Task: estimate the LDA (VWN) result for Ca6Pt2Au (P-31m) (on the lattice of Sr6Pt2Au).
Answer: near-Fermi-level density of states (DOS, window half-width ≈ 0.2 eV) 0.619 states/eV per atom

Task: estimate the r2SCAN result for AlNb2Mo (P4/mmm).
Answer: near-Fermi-level density of states (DOS, window half-width ≈ 0.2 eV) 0.690 states/eV per atom, avg. Fermi velocity vF 3.496 10⁵ m/s, G_VRH 72.81 GPa, aggregate Young's modulus Y (VRH) 192.8 GPa, total energy with respect to the Immm structure -27.20 meV/atom and Poisson's ratio νH in the Hill approximation 0.324

Task: estimate the PBEsol result for RuIr4Si5 (Cmmm) (on the lattice of RuCo4Si5).
Answer: near-Fermi-level density of states (DOS, window half-width ≈ 0.2 eV) 0.570 states/eV per atom

Task: estimate the HSE06 result for CaCu4In2Sn (R-3m) (on the lattice of CaPd4In2Sn).
Answer: near-Fermi-level density of states (DOS, window half-width ≈ 0.2 eV) 0.346 states/eV per atom